First-principles data

Q: What does r²SCAN give for the (011̄2) surface plane of Pd₂In₂Ga (space group No. 164)?
A: The E_surf is 1.01 J/m^2.

Task: estimate the r²SCAN result for the (102) surface of ZnPtO2 (space group P-4m2).
Answer: E_surf 1.38 J/m^2

Task: estimate the r²SCAN+rVV10 result for the (010) surface plane of Cd₂Se₃S (space group No. 6) (remark: perhaps lowered by a distortion).
Answer: E_surf 0.47 J/m^2

Task: estimate the r²SCAN+rVV10 result for the (110) surface plane of MgZnSb₄ (space group No. 22).
Answer: E_surf 0.58 J/m^2

Task: estimate the r²SCAN result for the (110) surface plane of Be₂SiO₄ (space group No. 122).
Answer: E_surf 1.14 J/m^2

Q: What does r²SCAN give for the (110) surface plane of LaRuSn₃ (space group No. 223)?
A: The E_surf is 1.01 J/m^2.

Q: What does r²SCAN give for the (202̄1) surface plane of LuPtSn (space group No. 189)?
A: The E_surf is 1.26 J/m^2.

Task: estimate the r²SCAN+rVV10 result for the (001) surface of CaNiCo2O6 (space group Cmcm) (no spin).
Answer: E_surf 1.40 J/m^2

Task: estimate the r²SCAN result for the (100) surface plane of Lu₅Zr₃Co₁₆ (space group No. 215).
Answer: E_surf 2.02 J/m^2

Q: What does r²SCAN give for the (012) surface plane of SrCaMn₂Bi₂H₂ (space group No. 51)?
A: The E_surf is 0.58 J/m^2.

Q: What does r²SCAN give for the (001) surface plane of Ca₆FeN₅ (space group No. 5)?
A: The E_surf is 0.86 J/m^2.

Task: estimate the r²SCAN+U result for the (331) surface of Y2Ni2O7 (space group Fd-3m) (no spin) (remark: may be polar).
Answer: E_surf 1.54 J/m^2

Task: estimate the r²SCAN result for the (100) surface plane of Fe₉Al₃S₁₆ (space group No. 115).
Answer: E_surf 0.60 J/m^2

Q: What does r²SCAN+D4 give for the (011̄1) surface plane of Li₆BiTe₂ (space group No. 164)?
A: The E_surf is 0.32 J/m^2.

Task: estimate the r²SCAN result for the (102) surface plane of orthorhombic W₂C.
Answer: E_surf 2.72 J/m^2

Task: estimate the r²SCAN result for the (101) surface plane of AgBeAuSiTe₄ (space group No. 82).
Answer: E_surf 0.23 J/m^2

Q: What does r²SCAN give for the (212) surface plane of Nb₆IrSi (space group No. 115)?
A: The E_surf is 2.49 J/m^2.

Task: estimate the r²SCAN result for the (210) surface plane of MgZn₇Se₈ (space group No. 216).
Answer: E_surf 0.70 J/m^2

Task: estimate the GGA-PBEsol result for the (303̄1) surface plane of Ni3Sn-type Ti₃In.
Answer: E_surf 1.92 J/m^2

Q: What does r²SCAN give for the (11-20) surface of TiSi3C4 (space group P3m1)?
A: The E_surf is 2.60 J/m^2.

Q: What does r²SCAN+rVV10 give for the (101̄1) surface plane of Se₉S (space group No. 152) (remark: may be polar)?
A: The E_surf is 0.24 J/m^2.

Task: estimate the r²SCAN result for the (211) surface of Fe2Rh (space group I4/mmm).
Answer: E_surf 2.59 J/m^2

Q: What does r²SCAN give for the (102) surface plane of Ac₂Rh₃PdGe₄ (space group No. 115)?
A: The E_surf is 0.97 J/m^2.

Task: estimate the r²SCAN+U+rVV10 result for the (0001) surface plane of CdCl2-type MnCl₂.
Answer: E_surf 0.11 J/m^2